Simulation summary

When the gas-phase oxidative addition of CH<sub>4</sub> to Ir(acac) giving IrH(acac)(CH<sub>3</sub>) (acac: acetylacetonate) is calculated with ωB97X-D3(BJ), the q<sub>Hirshfeld</sub>(Ir) in the first reactant is 0.05 e, the bond distance d(C–H) (reactant 2, reacting bond) is 1.10 angstrom, the Mayer bond order in reactant 2 of the C–H bond involved in the reaction is 1.00 and the Hirshfeld charge on C in the second reactant is -0.17 e.

We ran ωB97X-D3(BJ) on the gas-phase oxidative addition Ir(EtCp)(CO) + SiH4 → IrH(EtCp)(SiH3)(CO) and found that its q<sub>Hirshfeld</sub>(Ir) in the first reactant is 0.02 e, its bond distance d(Si–H) (reactant 2, reacting bond) is 1.48 angstrom, its Mayer bond order in reactant 2 of the Si–H bond involved in the reaction is 0.96 and its Hirshfeld charge on Si in the second reactant is 0.29 e.

When Ir(acac)(CO) + HBr → IrH(acac)Br(CO) (gas-phase oxidative addition) (acac: acetylacetonate) is calculated with ωB97X-D3(BJ), the q<sub>Hirshfeld</sub>(Ir) in the first reactant is 0.11 e, the bond distance d(Br–H) (reactant 2, reacting bond) is 1.42 angstrom, the Mayer bond order in reactant 2 of the Br–H bond involved in the reaction is 0.99 and the Hirshfeld charge on Br in the second reactant is -0.10 e.